Simulation summary

pseudomorphic Pb on Nb(100)
functional: DFT-PBEsol
remark: the same calculation in r2SCAN+rVV10 missed its lab check on wetting; the program warned about an electronic state
binding energy per atom of the first monolayer against free atoms (positive if bound): 4.40 eV

V lattice-matched in-plane to an Pd(111) substrate
functional: DFT-PBEsol
remark: the same calculation in r2SCAN+rVV10 missed its lab check on wetting; the program warned about an electronic state
binding energy per atom of the first monolayer against free atoms (positive if bound): 5.66 eV

Pd lattice-matched in-plane to an Rh(111) substrate
functional: RPBE
remark: the same calculation in r2SCAN+rVV10 missed its lab check on wetting
binding energy per atom of the first monolayer against free atoms (positive if bound): 3.33 eV
energy per atom to bury the first monolayer under the substrate's top layer: 0.46 eV

Pd lattice-matched in-plane to an Mo(110) substrate
functional: RPBE
remark: the same calculation in r2SCAN+rVV10 missed its lab check on wetting
binding energy per atom of the first monolayer against free atoms (positive if bound): 3.89 eV
energy per atom to bury the first monolayer under the substrate's top layer: 1.08 eV

pseudomorphic Ni on bare c-TaN(100)
functional: rev-vdW-DF2
remark: the same calculation in r2SCAN+rVV10 missed its lab check on wetting; the program warned about an electronic state; depends on the slab's thickness, as the crystal is unstable; includes a change of the substrate itself; a soft, vacancy-free slab, unlike the real crystal; the slab's layers can slide, which moves energies by 0.2 eV
binding energy per atom of the first monolayer against free atoms (positive if bound): 4.27 eV

Ni lattice-matched in-plane to an Zn(0001) substrate
functional: rev-vdW-DF2
remark: the same calculation in r2SCAN+rVV10 missed its lab check on wetting; the program warned about an electronic state
binding energy per atom of the first monolayer against free atoms (positive if bound): 4.32 eV

pseudomorphic Ru on TiN(111), with a full layer of O in the places of the next N
functional: r²SCAN+rVV10 in VASP
remark: this method missed its lab check on wetting; an idealized termination
binding energy per atom of the first monolayer against free atoms (positive if bound): 3.89 eV

pseudomorphic Ta on Ir(111)
functional: r²SCAN+rVV10 in VASP
remark: this method missed its lab check on wetting
binding energy per atom of the first monolayer against free atoms (positive if bound): 8.31 eV
energy per atom to bury the first monolayer under the substrate's top layer: -1.04 eV

coherent epitaxial Nb layer on clean MgO(100)
functional: DFT-PBEsol
remark: the same calculation in r2SCAN+rVV10 missed its lab check on wetting; the program warned about an electronic state
binding energy per atom of the first monolayer against free atoms (positive if bound): 5.56 eV

coherent epitaxial Pt layer on clean TiC(100)
functional: DFT-PBEsol
remark: the same calculation in r2SCAN+rVV10 missed its lab check on wetting; the program warned about an electronic state
binding energy per atom of the first monolayer against free atoms (positive if bound): 6.08 eV

Zn lattice-matched in-plane to an Cu(110) substrate
functional: r²SCAN+rVV10 in VASP
remark: this method missed its lab check on wetting
binding energy per atom of the first monolayer against free atoms (positive if bound): 2.20 eV
energy per atom to bury the first monolayer under the substrate's top layer: 0.24 eV

Nb lattice-matched in-plane to an Ag(100) substrate
functional: rev-vdW-DF2
remark: the same calculation in r2SCAN+rVV10 missed its lab check on wetting; the program warned about an electronic state
binding energy per atom of the first monolayer against free atoms (positive if bound): 5.96 eV

Pd lattice-matched in-plane to an Pt(100) substrate
functional: r²SCAN+rVV10
remark: this method missed its lab check on wetting
binding energy per atom of the first monolayer against free atoms (positive if bound): 4.64 eV

pseudomorphic V on bare TiN(100)
functional: rev-vdW-DF2
remark: the same calculation in r2SCAN+rVV10 missed its lab check on wetting; the program warned about an electronic state
binding energy per atom of the first monolayer against free atoms (positive if bound): 4.45 eV

pseudomorphic Ni on Re(0001)
functional: rev-vdW-DF2
remark: the same calculation in r2SCAN+rVV10 missed its lab check on wetting; the program warned about an electronic state
binding energy per atom of the first monolayer against free atoms (positive if bound): 5.04 eV

Pd lattice-matched in-plane to an Ta(100) substrate
functional: r²SCAN+rVV10
remark: this method missed its lab check on wetting
binding energy per atom of the first monolayer against free atoms (positive if bound): 5.83 eV
energy per atom to bury the first monolayer under the substrate's top layer: 1.76 eV

Mo lattice-matched in-plane to an V(110) substrate
functional: r²SCAN+rVV10 in VASP
remark: this method missed its lab check on wetting; the program warned about an electronic state; the slab's magnetism may be an artefact
binding energy per atom of the first monolayer against free atoms (positive if bound): 6.05 eV
energy per atom to bury the first monolayer under the substrate's top layer: 0.11 eV

pseudomorphic Pt on Ag(110)
functional: rev-vdW-DF2
remark: the same calculation in r2SCAN+rVV10 missed its lab check on wetting; the program warned about an electronic state
binding energy per atom of the first monolayer against free atoms (positive if bound): 5.17 eV

Ni lattice-matched in-plane to an Ir(111) substrate
functional: rev-vdW-DF2
remark: the same calculation in r2SCAN+rVV10 missed its lab check on wetting; the program warned about an electronic state
binding energy per atom of the first monolayer against free atoms (positive if bound): 4.85 eV

pseudomorphic V on bare WC(0001), ending in W
functional: DFT-PBEsol
remark: the same calculation in r2SCAN+rVV10 missed its lab check on wetting; the program warned about an electronic state
binding energy per atom of the first monolayer against free atoms (positive if bound): 5.55 eV

coherently strained Pd film on clean W-terminated WC(0001)
functional: r²SCAN+rVV10
remark: this method missed its lab check on wetting
binding energy per atom of the first monolayer against free atoms (positive if bound): 5.30 eV

pseudomorphic Pt film on TiN(111), with the next N layer fully replaced by O
functional: rev-vdW-DF2
remark: the same calculation in r2SCAN+rVV10 missed its lab check on wetting; the program warned about an electronic state; an idealized termination
binding energy per atom of the first monolayer against free atoms (positive if bound): 4.08 eV

coherent epitaxial Ni layer on clean MgO(100)
functional: rev-vdW-DF2
remark: the same calculation in r2SCAN+rVV10 missed its lab check on wetting; the program warned about an electronic state
binding energy per atom of the first monolayer against free atoms (positive if bound): 2.78 eV

V lattice-matched in-plane to an Pt(100) substrate
functional: DFT-PBEsol
remark: the same calculation in r2SCAN+rVV10 missed its lab check on wetting; the program warned about an electronic state
binding energy per atom of the first monolayer against free atoms (positive if bound): 6.07 eV

Nb lattice-matched in-plane to an Pt(110) substrate
functional: rev-vdW-DF2
remark: the same calculation in r2SCAN+rVV10 missed its lab check on wetting; the program warned about an electronic state
binding energy per atom of the first monolayer against free atoms (positive if bound): 8.22 eV

Pd lattice-matched in-plane to an Ir(110) substrate
functional: r²SCAN+rVV10
remark: this method missed its lab check on wetting
binding energy per atom of the first monolayer against free atoms (positive if bound): 5.07 eV
energy per atom to bury the first monolayer under the substrate's top layer: 1.12 eV

Pd lattice-matched in-plane to an Al(110) substrate
functional: r²SCAN+rVV10
remark: this method missed its lab check on wetting
binding energy per atom of the first monolayer against free atoms (positive if bound): 5.72 eV
energy per atom to bury the first monolayer under the substrate's top layer: -0.10 eV

V lattice-matched in-plane to an Rh(110) substrate
functional: rev-vdW-DF2
remark: the same calculation in r2SCAN+rVV10 missed its lab check on wetting; the program warned about an electronic state
binding energy per atom of the first monolayer against free atoms (positive if bound): 6.25 eV

pseudomorphic Nb on Rh(111)
functional: DFT-PBEsol
remark: the same calculation in r2SCAN+rVV10 missed its lab check on wetting; the program warned about an electronic state
binding energy per atom of the first monolayer against free atoms (positive if bound): 7.63 eV

Pt lattice-matched in-plane to an Zr(0001) substrate
functional: DFT-PBEsol
remark: the same calculation in r2SCAN+rVV10 missed its lab check on wetting; the program warned about an electronic state
binding energy per atom of the first monolayer against free atoms (positive if bound): 7.44 eV

Pd lattice-matched in-plane to an Hf(0001) substrate
functional: RPBE
remark: the same calculation in r2SCAN+rVV10 missed its lab check on wetting; the slab's magnetism may be an artefact
binding energy per atom of the first monolayer against free atoms (positive if bound): 4.39 eV
energy per atom to bury the first monolayer under the substrate's top layer: 0.70 eV

pseudomorphic Co on Re(0001)
functional: r²SCAN+rVV10
remark: this method missed its lab check on wetting
binding energy per atom of the first monolayer against free atoms (positive if bound): 4.81 eV
energy per atom to bury the first monolayer under the substrate's top layer: 0.60 eV